Simulation summary

crystal & case & theory & calculated thin-slab energy gap before the reaction step, taking surface states into account [eV] & slab valence band maximum (VBM) including surface states, relative to vacuum, before reaction [eV] & LUMO level of the slab before the etch step (E$_{vac}$ = 0) [eV] & calculated bandgap of the thin slab with surface states in the adsorbed-product configuration [eV] \\
\hline
geminal-silanol-terminated α-quartz SiO$_2$(0001) (9.7 OH nm⁻²) & etch step (*O)2SiF2 + ClF3(g) → (*O)SiF3 + *OClF2 (ClF3 breaking the Si-O back bond), 1.44 nm² cell & HSE06-D3(BJ)//r²SCAN+rVV10 & 7.41 & -9.10 & -1.69 & 4.71 \\